First-principles data

We ran r2SCAN+rVV10//rev-vdW-DF2 on MoO₂Br₂(ads) → MoOBr₂(ads) + O(ads) on Mo(110) at a Zn precoverage of 14.3 nm⁻² (periodic surface cell of 1.12 square nanometres) (remark: the same calculation in rev-vdW-DF2 missed its lab check on clean surfaces' barriers; DFT didn't follow the whole path) and found that its energy barrier for the surface reaction from the adsorbed initial state is 1.20 eV, its saddle-point energy with respect to the gaseous reactant is -0.62 eV and its transition-state destabilization relative to the clean surface, both energies referenced to the gas (positive = less stable) is 5.09 eV.

When one He atom in amorphous phase of TiO₂ (passing through a ring of 4 Ti and 4 O at one periodic cell's bottleneck, centred 1.87 Å from the nearest atom of the undisturbed structure, closest contact 2.00 Å between He of the gas and O of the glass) is calculated with PBE0-D3(BJ) on r2SCAN+rVV10 geometries (remark: not checked against measurements; a learned potential made the glass), the permeation activation energy E_P (maximum along the most favorable pathway through the glass, measured from the free gas) is 1.30 eV and the activation energy for diffusion, from the most stable site to the top of the easiest path through the glass is 1.16 eV.

We ran rev-vdW-DF2 on r2SCAN+rVV10 geometries on one silver atom on an unsupported, defect-free monolayer of 1T-TiS₂ (remark: not checked against measurements) and found that its activation energy for penetration of the sheet from the site where it lands is 2.69 eV.

When Sn on Zr's site in monoclinic ZrO2 in P21/c (charge +1, spin 1/2, about C1 symmetry) is calculated with PBEsol on HSE06 geometries, the N↑ − N↓ summed over all O atoms is 1.05 electrons, the N↑ − N↓ summed over all Sn atoms is -0.01 electrons and the N↑ − N↓ summed over all Zr atoms is -0.05 electrons.

We ran RPBE//rev-vdW-DF2 on CHC adsorbed on W(110) (remark: the same calculation in rev-vdW-DF2 missed its lab check) and found that its formation energy referenced to gas-phase CH₄ and H₂ is 1.34 eV.

We ran r2SCAN+rVV10 on a free-standing (0001) film of 7 cation layers cut from wurtzite (P63mc) ZnO (bare) (remark: not checked against measurements) and found that its average Bader charge on the cations of cation plane 1, counting from the surface with positive polarization charge is 1.10 e, its average Bader charge on the cations of cation plane 2, counting from the surface with positive polarization charge is 1.25 e, its average Bader charge on the cations of cation plane 3, counting from the surface with positive polarization charge is 1.27 e, its average Bader charge on the cations of cation plane 4, counting from the surface with positive polarization charge is 1.27 e, its average Bader charge on the cations of cation plane 5, counting from the surface with positive polarization charge is 1.27 e and its average Bader charge on the cations of cation plane 6, counting from the surface with positive polarization charge is 1.29 e.

When Ba dissolved interstitially in a-SiCN:H with 39% H (E_F = E_CBM − E_g/2) is calculated with r²SCAN (remark: not checked against measurements; the glass is a bond-switching model; no lower charge was tried), the thermodynamically stable charge state is 0.00 e.

We ran harmonic transition-state theory on rev-vdW-DF2 on the decomposition of chemisorbed or physisorbed Al(C₂H₅)₂Cl to surface-bound Al(C₂H₅)₂ and Cl on Al/Ir-terminated IrAl(110) (remark: this method missed its lab check on barriers) and found that its log10(k_f/s⁻¹) at 200 °C is 10.0, its log10(k_f/s⁻¹) at 300 °C is 10.5, its log10(k_f/s⁻¹) at 400 °C is 10.8, its log10 of the site-normalized backward rate constant in s⁻¹ at unit coverages, 300 °C is 11.8 and its log10 of the reaction probability per gas-surface collision at 300 °C is 0.0.

We ran B2GP-PLYP-D3(BJ)//ωB97X-D3(BJ) on the vapor-phase elimination of atomic O from ReO₃ to give ReO₂ (remark: not checked against measurements) and found that its bond dissociation energy (BDE) at 0 K is 6.73 eV.

We ran PBE0-D3(BJ)//ωB97X-D3(BJ) on the process RuH₂Cl₂(g) + e⁻ → RuH₂Cl⁺(g, rearranged) + Cl(g) + 2e⁻ (remark: not checked against measurements; a ground state's spin is unsure) and found that its minimum energy thermochemically required for the reaction at 0 K is 11.96 eV.

We ran r2SCAN+rVV10 on rescaled rev-vdW-DF2 geometries on substitutional Hf at the Cu site 3.5 Å below the Al-terminated θ-CuAl₂(001) surface (remark: the same calculation in rev-vdW-DF2 missed its lab check on pure metals; a host atom moved far off its site; metastable, as a structure with a displaced host atom lies lower) and found that its substitutional formation energy E_form (Hf supplied by solid hafnium, Cu removed to solid copper) is 1.79 eV.

When substitutional arsenic on the indium site in indium gallium zinc oxide in R3m, rhombohedral (ordered structure, neutral charge state, defect concentration 1×10²⁰ cm⁻³) is calculated with r2SCAN + T-matrix and Boltzmann transport (remark: this method missed its lab check; the real, disordered material conducts heat much less well), the in-plane (⊥ c) lattice thermal conductivity at room temperature is 22.3 W/m·K and the phonon thermal conductivity parallel to the c-axis at room temperature is 17.7 W/m·K.

When interstitial hydrogen in amorphous indium gallium zinc oxide (In:Ga:Zn = 5:1:6) (sample-averaged) is calculated with HSE (remark: a learned potential made the glass; not checked against measurements; the RPA puts such levels lower in energy; some of its traps are shallow in r2SCAN, and may ionise in a larger cell), the CTL (+1/-1) depth from the CBM, most stable site at each charge is -0.68 eV.

We ran r²SCAN on an O atom (neighbours Zn at 2.00 Å (which has 4 O), Zn at 2.04 Å (5 O), In at 2.10 Å (4 O), In at 2.24 Å (6 O); H at 2.29 Å; 2.29 Å from the defect) at an O vacancy holding two H (charge +1; as two H on metals; the missing O was bonded to 2 In and 2 Zn; nearest metals Zn at 1.9 Å, In at 2.1 Å, In at 2.3 Å, Zn at 3.0 Å and Zn at 3.4 Å) in amorphous In-Zn oxide (In:Zn = 1:2) (remark: a learned potential made the glass; this form is never the stable one in HSE06) and found that its s-projected atomic spin population (PAW sphere) is 0.005 electrons and its n_p↑ − n_p↓ within the atomic PAW sphere is 0.101 electrons.

We ran HISS on substitutional tellurium on the oxygen site in β-gallium oxide in C2/m, monoclinic (O site with 3 Ga ligands, mean bond length 1.91 Å, net spin moment 1 μB when the charge is +3 and 0 μB when it is +2) (remark: one charge is never the lowest (negative U); such values missed their lab check) and found that its photon energy of vertical emission on electron capture at charge +3, if radiative is 2.14 eV and its E_opt (vertical), electron photoionization to the conduction band from charge +2 is 4.61 eV.

We ran r2SCAN-D4//PBE0-D3(BJ) on the gas-phase reaction ZnEt2(NH3) → ZnEt2 + NH3 (remark: not checked against measurements) and found that its bond dissociation enthalpy at 298 K is 33.3 kJ mol⁻¹.

When a surface Al atom (bonded to 6 Ni and 4 Al, and to S of the adsorbate; level with the adsorbate-free surface's top heavy atom; one of 2 alike) beside reacted COS (split into CO (on Ni) and S (on Al and Ni)) on pristine NiAl(110) (coverage = 1.08/nm2) is calculated with r2SCAN ΔSCF on r2SCAN+rVV10 geometries (remark: its lab check passed, but had no case like this; other products may be lower), the Al 2p3/2 binding energy shift relative to the substrate peak is 0.37 eV, the Al 2p3/2 CLS in the initial-state approximation, relative to the substrate peak is 0.53 eV and the final-state relaxation term in BE(Al 2p3/2) − BE(substrate Al 2p3/2) is -0.16 eV.

We ran PBEsol on r2SCAN geometries on the twin lamella three spacings thick on (111) in GaAs in F-43m (both faces together) and found that its electron potential energy discontinuity at the fault, positive if higher on the cation-face side is -0.003 eV.

When an oxygen–tungsten defect pair (Oᵢ–W_Hf) in ordered Hf₀.₅Zr₀.₅O₂ in Pc, monoclinic (alloy with ordered site occupancies, energetically preferred defect structure taken separately for each charge) is calculated with DD-r2SCAN (remark: the supercell may bias an open shell's anisotropy; not checked against measurements), the lowest eigenvalue of the elastic dipole tensor in charge state -1, with the Fermi level at the VBM (positive for lattice expansion) is 3.6 eV, the intermediate principal value of the force dipole tensor (elastic dipole, positive for dilation of the crystal) in the -1 charge state, E_F at the valence band top is 4.9 eV and the most positive principal value of the elastic dipole tensor for charge state -1, Fermi level pinned at the VBM (positive for an expansive defect) is 11.3 eV.

When an N atom (in C6H18HfN3; bonded to 2 C and Hf; one of 3 alike) of the adsorbed product of the step O-H* + Hf(NMe2)4 → O-Hf(NMe2)3* + HNMe2 on TiN(111) with a complete O monolayer at the would-be N positions and 1/3 ML of H bound to O (coverage = 1.08/nm2) is calculated with r2SCAN ΔSCF on r2SCAN+rVV10 geometries (remark: not checked against measurements; an idealized termination; the product may have lower forms; the hole is probably overscreened in this small cell), the N 1s core-level shift (CLS) referenced to N with 2 C and one Hf as neighbors in the free Hf(NMe2)4 molecule, with the adsorbate-free substrate's work function added is -0.77 eV and the final-state (screening) part of the N 1s shift (relative to N bonded to 2 C and Hf in gaseous Hf(NMe2)4, after adding the adsorbate-free surface's work function) is -1.14 eV.

We ran LC-ωPBE-D3(BJ)/SMD//B3LYP-D4 with no outer waters on the aqueous conversion of [NbO(O2)(OH)(H2O)3] (distorted pentagonal bipyramidal, singlet, ligand bound by 2 O) to [Nb(O2)(OH)3(H2O)2] (pentagonal bipyramidal, singlet, ligand bound by 2 O) (balanced by liquid water; ligand, in any protonation state: peroxide) (remark: not checked against measurements) and found that its ΔG⦵ at 25 °C is -10.5 kJ mol⁻¹.

We ran r2SCAN molecular dynamics on the recoil ejection of NH2 from the surface of amorphous Si2N2O with 1.7 NH2, 3.4 OH and 3.4 NH per nm² (single 5.7 eV recoil event, entire NH₂ fragment knocked perpendicularly away from the surface, initially held by 1 N–Si bond with its N atom 0.66 Å lower than the highest atom, lateral cell area 1.18 nm², 0 K) (remark: a learned potential made the glass) and found that its ΔE_pot(t = 6.81 fs) is 1.74 eV, its ΔE_pot(t = 15.41 fs) is 3.41 eV, its ΔE_pot(t = 28.91 fs) is 4.57 eV and its ΔE_pot(t = 49.91 fs) is 4.96 eV.

We ran RPBE on a single ruthenium atom on the (110) face of copper (remark: the same calculation in r2SCAN+rVV10 missed its lab check on metal adatoms; the adatom is metastable, as it's lower once it enters or rearranges the surface) and found that its ΔE_ads from the free atom (negative = exothermic) is -3.686 eV.

When gaseous Zn(tBu)2 (name: bis(tert-butyl)zinc) is calculated with ωB97M-V//ωB97X-D3(BJ), the vertical ionization energy is 7.84 eV.

We ran a collision-limit estimate on r2SCAN-D4//PBE0-D3(BJ) on the gas-phase reaction [Ca(NMe2)2]2 → 2 Ca(NMe2)2 (remark: not checked against measurements) and found that its log10 of the upper limit to the high-pressure-limit rate constant (s⁻¹) at 200 °C is -9.5, its log10 of the upper limit to the high-pressure-limit rate constant (s⁻¹) at 300 °C is -4.5 and its log10 of the upper limit to the high-pressure-limit rate constant (s⁻¹) at 400 °C is -1.1.

When the Rb + Rb system (two neutral atoms in free space) (most stable electronic state found, E = 0 for the dissociated atoms) is calculated with scalar-relativistic MP2 (remark: not checked against measurements), the E_int at R = 0.7 Å is 693.0 eV, the E_int at R = 0.8 Å is 439.1 eV, the E_int at R = 0.9 Å is 293.5 eV, the E_int at R = 1 Å is 201.9 eV, the E_int at R = 1.1 Å is 141.2 eV and the E_int at R = 1.2 Å is 100.6 eV.

We ran HSE on interstitial O in a W(001)/orthorhombic Hf₀.₅Zr₀.₅O₂/W(001) stack (interface 1, 2.9 Å on the electrode side, density per area 7.5×10¹³ cm⁻²) (remark: one site in one model; not checked against measurements) and found that its E_f at the electrode's E_F (O₂ molecule reference) is 0.04 eV.

When wurtzite Al₀.₇₅Sc₀.₂₅N containing 8.33 at.% gallium relative to total cations (zero stress, one Al₃₂Sc₁₂Ga₄N₄₈ special quasirandom structure (SQS)) is calculated with r2SCAN+rVV10 (remark: the same calculation in HSE06 missed its lab check), the theoretical bandgap energy (counting any defect levels) is 3.9 eV.

We ran r2SCAN+rVV10 on the reaction O-H* + HfCl4 → O-HfCl3* + HCl on amorphous-like RuO₂ layer on Ru(0001) with 3.8 surface OH per nm² (modelling Ru's native oxide) (1.57 nm² periodic slab model) (remark: this method missed its lab check on barriers; a structure isn't fully relaxed; one patch of a glass that a learned potential made) and found that its saddle-point energy relative to the isolated reactants is -1.35 eV.

We ran PBEsol on r2SCAN+rVV10 geometries on an O-site vacancy at the (010)-plane 180° domain wall in Pca2₁ orthorhombic HfO₂ (with the tetragonal pattern reversed and the polar layers in register, which is locally Pbca, at +1% biaxial strain across the polar axis, charge +2, defect at (0.25, 0.25, 0.25) of the non-polar parent's cell, 4-fold O site, one defect per 53 Å² of wall, wall moving with oxygen crossing the cation plane) (remark: not checked against measurements) and found that its DW migration barrier, defect-free, same wall area is 0.836 eV.

We ran rev-vdW-DF2 on SiH₃CH₃ on Si-terminated NiSi₂(111) (remark: this method missed its lab check) and found that its adsorption energy ΔE_ads (exothermic negative) is -0.28 eV and its E_form (ref. CH₄(g), SiH₄(g), H₂(g)) is -0.03 eV.

We ran r2SCAN+rVV10 on the reaction Si-H + H2O → Si-OH + H2 of one molecule with one Si-H bond in Si-rich hydrogenated amorphous silicon nitride (a-SiN:H, 13 at.% H, Si₅₂N₅₆H₁₆ supercell) (one representative scissile bond of 1.48 Å, first coordination shells: 1 H and 3 N around the attacked Si, 1 Si around the leaving H) (remark: not checked against measurements; the glass is a bond-switching model) and found that its energy of the molecular precursor state relative to the gas-phase molecule plus the empty glass is -0.58 eV.